First-principles data

Q: What does DFT-PBEsol give for a neutral missing Si atom (VSi) (5-fold site) in GaIr4La2Si3 [P-4m2, No. 115] (30-atom supercell, elemental reference states)?
A: The defect formation energy is 3.80 eV.

Q: What does MACE-MPA-0 (machine-learned potential) give for a neutral Bi interstitial (Bi_i) in Bi4SbSc5 [Immm, No. 71] (30-atom supercell, elemental reference states)?
A: The defect formation energy is 3.18 eV.

Task: estimate the DFT-r2SCAN result for a neutral missing F atom (VF) (4-fold site) in CsF3Sr [P4/mbm, No. 127] (40-atom supercell, elemental reference states).
Answer: defect formation energy 6.56 eV

Q: What does r2SCAN+SOC give for neutral antisite C on the N sublattice (CN) (next to 5 Hf and 1 Zr) in C3Hf5N3Zr [Amm2, No. 38] (24-atom supercell, elemental reference states) (remark: doubtful: it includes the strain energy of another functional's geometry)?
A: The defect formation energy is 1.42 eV.

Q: What does DFT-HSE06 give for neutral antisite Ge on the Nb sublattice (GeNb) (next to 2 Ge and 12 Nb) in GeNb8 [Fmmm, No. 69] (36-site supercell, μ_Ge at the Ge-rich limit) (remark: doubtful: it includes the strain energy of another functional's geometry)?
A: The defect formation energy is -1.31 eV.

Task: estimate the DFT-PBEsol result for a neutral missing vanadium atom (Va_V) (site 4 of 5) in Ga3SnV12 [Pmmm, No. 47] (32-atom supercell, elemental reference states).
Answer: defect formation energy 1.92 eV

Q: What does DFT-HSE06 give for a neutral missing Ru atom (VRu) (next to 4 Al, 1 Ta and 3 Ti) in Al3Ru6Ta2Ti [P-3m1, No. 164] (36-atom supercell, elemental reference states) (remark: doubtful: it includes the strain energy of another functional's geometry)?
A: The defect formation energy is 3.49 eV.

Task: estimate the DFT-PBEsol result for neutral antisite Ag on the Sn sublattice (AgSn) (site 2 of 2) in AgSb3Sn2 [Cc, No. 9] (36-atom supercell, elemental reference states).
Answer: defect formation energy 0.70 eV